[DFT-PBEsol] NiBe3Al2 [P6_3/mmc]: net magnetic moment = 0.00 μB/atom
[DFT-r2SCAN] Ta2NbB6 [P6/mmm]: formation energy = -0.71 eV/atom
[DFT-r2SCAN] Li2NiFeO4 [I-4m2]: net magnetic moment = 0.00 μB/atom
[DFT-r2SCAN] Y3C2 [P-3m1]: volume = 21.3 Å³/atom
[the Bethe-Salpeter equation (on r2SCAN's bands)] NaH2PO4 [Fdd2], gap: HSE06: binding energy of the lowest singlet exciton by the Bethe-Salpeter equation = 1.206 eV, height of the first bright exciton above the lowest singlet = 0.000 meV, total oscillator strength of the first bright exciton = 0.49 per nm³, best-polarised oscillator strength of the first bright exciton = 1.5 per nm³, height of the lowest singlet exciton above the lowest triplet = 269.2 meV
[DFT-PBE] Co2ZrAl [Fm-3m]: net magnetic moment = 0.25 μB/atom; vs measured: saturation moment per atom = 0.15 μB (L2_1)
[r2SCAN+rVV10] P8Cl [C2/m]: formation energy = -0.11 eV/atom
[r2SCAN+rVV10] Cs2PdSe4 [C2/m]: volume = 32.9 Å³/atom
[DFT-r2SCAN] Ta5GeC4 [R3m]: density = 13.87 g/cm³, energy above competing phases = 54 meV/atom, cohesive energy = 8.00 eV/atom, states at Fermi level = 0.41 per eV per atom
[DFT-r2SCAN] TlCdBr3 [Pnma]: net magnetic moment = 0.00 μB/atom
[PBEsol+DMFT at 600 K with a fixed double counting, paramagnetic] Sr2Cu3O5 [Cmmm], double counting: fixed, kelvin: 600: mass enhancement by DMFT = 3.3, electronic heat capacity coefficient γ by DMFT, per formula unit = 32.4 mJ/(mol K²), paramagnet's largest lasting local moment along one axis by DMFT = 0.5 μB, largest instantaneous local moment along one axis by DMFT = 0.85 μB
[r2SCAN+U] FeCO3 [C2/c]: largest altermagnetic splitting = 0.11 eV, mean altermagnetic splitting = 0.025 eV, lead of the best altermagnetic order over the best other = 2.0 meV per magnetic atom
[PBE0] LiFeF4 [I4_1md]: volume = 10.9 Å³/atom
[r2SCAN+rVV10] Tl2TiO3 [Pnma]: bulk modulus = 34 GPa
[G0W0 from r2SCAN] 3R-AgScO2: least direct gap by G0W0 from r2SCAN = 4.35 eV, excess of the least direct gap over the band gap by G0W0 from r2SCAN = 0.64 eV
[DFT-r2SCAN] Ti2TaB6 [R-3m]: calculated band gap = 0.00 eV
[DFT-r2SCAN] Na2LiSn [R-3m]: volume = 24.2 Å³/atom
[DFT-PBE] CoP2O6 [I4_122]: net magnetic moment = 0.00 μB/atom
[DFT-r2SCAN] YCuAsP [P4/nmm]: net magnetic moment = 0.00 μB/atom
[DFT-r2SCAN] KSb [P2_1/c]: net magnetic moment = 0.00 μB/atom
[G0W0 with the Bethe-Salpeter equation (from r2SCAN)] LiBaH3 [Pm-3m] (remark: estimated for the indirect exciton, with the direct one at 4.45 eV): calculated optical gap by G0W0 and the Bethe-Salpeter equation = 4.07 eV
[r2SCAN+U] Cr4O5(OH)3 [Pm]: formation energy = -1.94 eV/atom
[DFT-r2SCAN] BaThO3 [R-3c]: density = 7.54 g/cm³, energy above competing phases = 19 meV/atom, cohesive energy = 6.92 eV/atom; vs measured: BaThO3 (phase not stated): density = 7.66 g/cm³
[DFT-r2SCAN] TaGeSi [P3212]: shear modulus = 136 GPa, Young's modulus = 325 GPa
[r2SCAN+rVV10] BiSeI [Pnma]: bulk modulus = 21 GPa
[DFT-PBE] FeZn [P4/mmm]: largest atomic moment = 2.42 μB, magnetisation = 1.07 T, size of the spin polarisation at Fermi level = 24 %, lead of parallel spins over the best other order = 65 meV per magnetic atom
[DFT-r2SCAN] Li2AgF6 [P2_1/c]: density = 3.94 g/cm³, cohesive energy = 3.23 eV/atom
[HSE06+D3] Na3Cd2Cl7 [R-3m]: calculated least direct gap = 4.46 eV, density = 2.96 g/cm³, energy above competing phases = 82 meV/atom
[DFT-r2SCAN] BeB2O4 [Cc], spin polarisation off: bulk modulus = 244 GPa
[DFT-HSE06] PrAlO3 [R-3c] (remark: 4f moments left out): net magnetic moment = 0.00 μB/atom
[DFT-r2SCAN] KCuSe [R3m]: formation energy = -0.71 eV/atom
[DFT-r2SCAN] AuBF4 [Cmcm]: net magnetic moment = 0.00 μB/atom